DFT results

When Pnma CaMnO3(001) on F-43m AlP(110) is calculated with r2SCAN+rVV10 with HSE06 band edges, the band offset VBM(CaMnO₃) − VBM(AlP) is -1.62 eV and the band offset CBM(CaMnO₃) − CBM(AlP) is -1.98 eV.
When MnTe (10-12) covered by NiSi₃P₄ (101) is calculated with r2SCAN+rVV10 with HSE06 band edges, the band offset VBM(NiSi₃P₄) − VBM(MnTe) is -0.28 eV and the band offset CBM(NiSi₃P₄) − CBM(MnTe) is -0.43 eV.
We ran r2SCAN+rVV10 with HSE06 band edges on Sb₂S₃ (101) covered by Bi₂Se₃O₁₀ (100) and found that its band offset VBM(Bi₂Se₃O₁₀) − VBM(Sb₂S₃) is -2.12 eV.
When Si₃Ge (112) [diamond structure (110)] covered by BeTe (110), lattice match 3 is calculated with r2SCAN+rVV10 with HSE06 band edges (remark: this method missed its lab check), the band offset VBM(BeTe) − VBM(Si₃Ge) is -0.55 eV and the band offset CBM(BeTe) − CBM(Si₃Ge) is 1.01 eV.
When R-3c CaCO3(10-14) on P3121 GaPO4(0001) is calculated with r2SCAN+rVV10 with HSE06 band edges, the band offset VBM(CaCO₃) − VBM(GaPO₄) is 2.01 eV and the band offset CBM(CaCO₃) − CBM(GaPO₄) is 2.43 eV.
When TaON (100) covered by NaAlF₄ (010) is calculated with r2SCAN+rVV10 with HSE06 band edges, the band offset VBM(NaAlF₄) − VBM(TaON) is -1.49 eV and the band offset CBM(NaAlF₄) − CBM(TaON) is 4.72 eV.
We ran r2SCAN+rVV10 with HSE06 band edges on As₂Te₃ (100) covered by Mg₃NF₃ (100) and found that its band offset VBM(Mg₃NF₃) − VBM(As₂Te₃) is -0.82 eV and its band offset CBM(Mg₃NF₃) − CBM(As₂Te₃) is 3.99 eV.
We ran HSE06 on CuAlTe₂ (110) covered by ZnSnSb₂ (110), lattice match 3 (remark: this method missed its lab check) and found that its band offset VBM(ZnSnSb₂) − VBM(CuAlTe₂) is 0.63 eV and its band offset CBM(ZnSnSb₂) − CBM(CuAlTe₂) is -1.12 eV.
We ran r2SCAN+rVV10 with dielectric-dependent hybrid r2SCAN band edges on AgInSe₂ (101) covered by AgGaTe₂ (101), lattice match 2 (remark: not checked against measurements) and found that its band offset VBM(AgGaTe₂) − VBM(AgInSe₂) is 0.64 eV and its band offset CBM(AgGaTe₂) − CBM(AgInSe₂) is 0.75 eV.
When P43212 Cu2S(100) on Pnma MoO3(100) is calculated with r2SCAN+rVV10 with HSE06 band edges, the band offset VBM(Cu₂S) − VBM(MoO₃) is 2.40 eV and the band offset CBM(Cu₂S) − CBM(MoO₃) is 0.52 eV.
We ran r2SCAN+rVV10 with HSE06 band edges on cubic GeTe (100) covered by SrTiO₃ (100) and found that its band offset VBM(SrTiO₃) − VBM(GeTe) is -2.39 eV and its band offset CBM(SrTiO₃) − CBM(GeTe) is 0.66 eV.
When Pb₂ZrTiO₆ (100) [perovskite (110)] covered by LaYO₃ (100) is calculated with r2SCAN+rVV10 with HSE06 band edges, the band offset VBM(LaYO₃) − VBM(Pb₂ZrTiO₆) is -0.75 eV.